## GaTi2Si (space group P2_1/m)
r²SCAN results
3p-projected electron count per Si site in the occupied bands: 3.0
DOS-weighted average of E − EF over occupied Si 3p states: -3.39 eV

## HfRaS3 (space group Pm-3m)
r2SCAN + SOC results
ΔSO: 0.046 eV
SOC-induced valence-band spin splitting: 0.00 meV
spin-splitting coefficient αVB: 0.00 eV Å
spin-orbit split-off energy of the conduction band: 0.23 eV
spin-splitting energy ΔE (CB): 0.00 meV

## Li3B5O8(OH)2 (space group P41212)
r²SCAN results
pressure derivative of the band gap: 54.2 meV/GPa
calculated hydrostatic deformation potential of the gap (dE_g/dlnV): -4.10 eV
calculated direct-gap volume deformation potential aV: -4.09 eV
bulk modulus of elasticity: 75.6 GPa

## NiKRb2F6 (space group I4/mmm)
r2SCAN+U results
net spin moment: 0.10 μ_B/atom

## GaCuPd6 (space group P4/mmm)
r²SCAN results
Ga NQCC (absolute value): 0.596 MHz
highest ν_NQR(Ga): 0.298 MHz

## K3AgF4 (space group I4/mmm)
r2SCAN shifted to the HSE06 gap results
refractive index extrapolated to infinite wavelength: 1.49
optical permittivity ε_opt: 2.21
real part of the complex refractive index at 589 nm: 1.50
Δn (long-wavelength limit): 0.012
birefringence (λ = 589 nm): 0.014
Abbe no.: 61

## BeCd2Br6 (space group C2/c)
r2SCAN+rVV10 results
Vzz(Cd): 8.80 ×10²¹ V/m²
Cd quadrupolar asymmetry parameter ηQ: 0.88
Vzz(Be): 0.081 ×10²¹ V/m²
Be quadrupolar asymmetry parameter ηQ: 0.21
Be NQCC (absolute value): 0.104 MHz
highest ν_NQR(Be): 0.052 MHz

## NiLa2Si2 (space group C2/m)
r²SCAN results
C46: -5.8 GPa